Computed values

crystal & space group & system & theory & result \\
\hline
BiGaMg2N4 & Pmc2_1, no. 26 & - & r²SCAN & theoretical density 5.873 g cm⁻³; mean nearest-neighbour (NN) spacing 2.020 Å; a 6.734 Å; lattice constant b 5.911 Å; unit-cell parameter c 5.445 Å; average nearest-neighbor distance around Bi (CN = 4) 2.138 Å \\
BiGa3 & P6_3/mmc, no. 194 & - & GGA-PBEsol & formation energy per atom 0.06 eV per atom \\
Pt2Rh2Ti3 (001) & C2/m, no. 12 & 12.6 Å film & PET-OMat-S (machine-learned potential) & surface energy per unit area 1.84 J m⁻² \\
ordered Ge0.75Si0.25 (010) & Pmm2, no. 25 & 13.0 Å film, hydrogen-capped & HSE & calculated electronic band gap 1.00 eV \\